DFT results

formula	space group	system	functional	result
tetragonal Nb5In	P4/mmm	-	HSE	lowest q = 0 optical phonon frequency ν_opt (minus sign if imaginary) 88.44 cm^-1
orthorhombic Ba2CuO3	Immm	-	optB88-vdW	lowest q = 0 optical phonon frequency ν_opt (minus sign if imaginary) 91.35 cm^-1
orthorhombic CaLaNiCu	Amm2	uniaxial [001] strain of -3%	GGA-PBEsol	lowest q = 0 optical phonon frequency ν_opt (minus sign if imaginary) 84.31 cm^-1
A15 Cr3Pt	-	-	GGA-PBEsol	lowest q = 0 optical phonon frequency ν_opt (minus sign if imaginary) 86.54 cm^-1
LaAuSe2	Pnnm	-1.5% biaxial strain in the (010) plane	r²SCAN	lowest q = 0 optical phonon frequency ν_opt (minus sign if imaginary) 14.91 cm^-1
tetragonal Ir5Pt	P4/mmm	-	GGA-PBEsol	lowest q = 0 optical phonon frequency ν_opt (minus sign if imaginary) 74.77 cm^-1; basal-plane ρ_e-ph at 300 K 6.502 uOhm cm; c-axis electron-phonon resistivity at 300 K 8.185 uOhm cm; electron-phonon coupling parameter 0.429; electronic mean free path at T = 300 K 6.935 nm
tetragonal Pb4CdS3Se2	I4mm	-	r²SCAN	lowest q = 0 optical phonon frequency ν_opt (minus sign if imaginary) -25.63 cm^-1
rhombohedral Rh2Cu3	R-3m	biaxially strained by +1.5% in the (0001) plane, cell otherwise fixed	GGA-PBEsol	lowest q = 0 optical phonon frequency ν_opt (minus sign if imaginary) 70.98 cm^-1
SrYGa4	I-4m2	-	SevenNet-0 (machine-learned potential)	lowest q = 0 optical phonon frequency ν_opt (minus sign if imaginary) 35.93 cm^-1
trigonal MoCl6	P-31m	P = 1 GPa	rVV10	lowest q = 0 optical phonon frequency ν_opt (minus sign if imaginary) 80.98 cm^-1
rhombohedral MgSc2N	R-3m	-	HSE	lowest q = 0 optical phonon frequency ν_opt (minus sign if imaginary) 118.8 cm^-1
AlB2-type zirconium diboride	-	-1% (10-10) biaxial strain	MACE-MPA-0 (machine-learned potential)	lowest q = 0 optical phonon frequency ν_opt (minus sign if imaginary) 413.6 cm^-1